Relaxed structures from a DFT study of an ordered monolayer of the thiol C18H38S (R-SH → RS* + ½ H2, R = octadecyl) on bare Ti(0001)

They can include metastable forms, forms that only their symmetry keeps from distorting, and reference structures, such as a clean host or a free molecule. Many lattices were held, and may come from another functional. Learned potentials proposed many of the starting structures, and made any amorphous part.

A slab (36 C, 74 H, 2 S and 28 Ti atoms), relaxed in rev-vdW-DF2 with the first 14 atoms held:
140
Lattice="-10.2465 2.5354 0 0 -5.0707 0 0 0 48" pbc="T T F"
Ti -5.855 -3.381 1
Ti -2.928 -3.381 1
Ti 0 -3.381 1
Ti -7.319 -0.845 1
Ti -4.391 -0.845 1
Ti -1.464 -0.845 1
Ti -8.783 1.69 1
Ti -1.464 -4.226 3.313
Ti -8.783 -1.69 3.313
Ti -5.855 -1.69 3.313
Ti -2.928 -1.69 3.313
Ti 0 -1.69 3.313
Ti -7.319 0.845 3.313
Ti -4.391 0.845 3.313
Ti -2.823 -3.343 5.643
Ti -8.806 1.662 5.582
Ti -5.84 -3.357 5.664
Ti -0.023 -3.412 5.688
Ti -7.284 -0.909 5.691
Ti -4.448 -0.914 5.703
Ti -1.537 -0.756 5.762
Ti -8.807 -1.748 7.782
Ti -7.394 0.846 7.754
Ti -4.281 0.849 7.772
Ti -10.207 0.895 7.848
Ti -3.022 -1.751 7.93
Ti -1.455 -4.17 8.048
Ti -5.895 -1.838 7.969
S -5.844 0.071 9.454
S -1.414 -2.265 9.737
H -0.797 -4.698 9.954
C -1.114 -3.859 10.658
H -2.056 -4.161 11.143
H -9.341 -0.737 11.087
H -6.709 1.542 11.112
C -6.251 0.543 11.2
H -4.063 -1.317 11.543
H -7.023 -0.177 11.519
H -9.448 1.89 11.525
C -10.204 -1.159 11.641
H -4.252 -3.898 11.678
C -5.044 0.537 12.119
C -9.794 -2.476 12.306
H -0.238 -2.949 12.41
C -4.5 -0.852 12.448
H -5.342 -1.505 12.756
H -0.432 -0.414 12.775
H -7.804 -1.842 12.877
H -5.346 1.035 13.06
H -2.482 -2.687 13.17
H -2.609 -0.174 13.251
H -7.964 0.754 13.3
C -8.699 -2.286 13.359
C -3.464 -0.799 13.571
C -2.955 -2.164 14.025
H -9.032 -1.547 14.114
C -8.295 1.487 14.057
H -3.814 -2.794 14.327
H -3.905 -0.275 14.442
H -9.186 1.035 14.537
H -6.336 -2.873 14.655
H -1.015 -3.989 14.838
H -1.098 -1.458 14.881
H -6.353 -0.315 14.875
C -7.197 1.664 15.107
C -1.965 -2.075 15.185
C -1.474 -3.434 15.68
C -6.718 0.336 15.694
H -7.558 -2.749 15.92
H -2.342 -4.043 16.002
H -2.437 -1.53 16.026
H -7.582 -0.2 16.135
H -4.757 1.018 16.314
H -4.792 -1.5 16.495
H -9.844 -0.202 16.499
H -9.809 2.337 16.501
C -0.471 -3.333 16.828
C -5.624 0.482 16.751
C -10.238 -2.154 17.342
C -5.16 -0.858 17.32
H -5.988 1.126 17.575
H -0.922 -2.763 17.663
H -6.031 -1.394 17.745
H -0.861 -0.207 17.696
H -3.199 -0.202 17.965
H -3.256 -2.721 18.139
H -8.337 -1.46 18.105
H -8.3 1.084 18.134
C -4.075 -0.731 18.39
C -9.204 -2.048 18.463
C -3.627 -2.076 18.96
C -8.719 1.668 18.976
H -4.443 -0.087 19.212
H -9.63 -1.468 19.304
H -9.584 1.082 19.342
H -4.506 -2.606 19.38
H -1.672 -1.423 19.621
H -6.807 -2.711 19.717
H -1.725 -3.94 19.793
H -6.766 -0.161 19.775
C -2.551 -1.953 20.038
C -7.676 1.779 20.087
C -2.106 -3.298 20.612
C -7.194 0.427 20.611
H -8.093 -2.701 20.925
H -2.924 -1.309 20.858
H -2.987 -3.83 21.022
H -8.063 -0.157 20.972
H -0.16 -2.636 21.293
H -5.219 -1.378 21.43
H -5.295 1.133 21.373
H -0.188 -0.074 21.456
C -1.04 -3.172 21.701
C -6.162 0.545 21.732
C -0.593 -4.516 22.273
C -5.676 -0.803 22.259
H -1.425 -2.533 22.518
H -6.547 -1.401 22.592
H -6.594 1.13 22.567
H -1.477 0.01 22.658
H -3.698 -2.578 23.045
H -8.933 -1.272 23.02
H -3.818 -0.061 23.09
H -8.887 1.281 23.053
C -9.798 -1.861 23.386
C -4.675 -0.688 23.409
C -4.154 -2.04 23.897
C -9.305 1.857 23.899
H -5.007 -2.663 24.223
H -10.222 -1.279 24.228
H -5.145 -0.147 24.254
H -10.167 1.269 24.264
H -7.388 -2.512 24.672
H -2.276 -1.307 24.733
C -3.142 -1.921 25.034
C -8.262 1.975 25.009
H -2.761 -2.908 25.344
H -7.899 0.986 25.333
H -8.678 -2.584 25.892
H -3.593 -1.443 25.919

A slab (28 Ti atoms), relaxed in rev-vdW-DF2 with the first 14 atoms held:
28
Lattice="5.8552 5.0707 0 -7.319 2.5354 0 0 0 48" pbc="T T F"
Ti -2.928 1.69 1
Ti 0 1.69 1
Ti -4.391 4.226 1
Ti -1.464 4.226 1
Ti 1.464 4.226 1
Ti 4.391 4.226 1
Ti 0 6.761 1
Ti -1.464 0.845 3.313
Ti -5.855 3.381 3.313
Ti -2.928 3.381 3.313
Ti 0 3.381 3.313
Ti 2.928 3.381 3.313
Ti -1.464 5.916 3.313
Ti 1.464 5.916 3.313
Ti -2.921 1.678 5.697
Ti -0.011 1.712 5.694
Ti -4.373 4.224 5.692
Ti -1.428 4.238 5.696
Ti 1.473 4.198 5.696
Ti 4.407 4.218 5.699
Ti -0.005 6.766 5.695
Ti -1.452 0.838 7.845
Ti -5.852 3.394 7.824
Ti -2.904 3.379 7.824
Ti 2.944 3.378 7.847
Ti 1.462 5.906 7.824
Ti 0.011 3.384 7.866
Ti -1.454 5.915 7.86
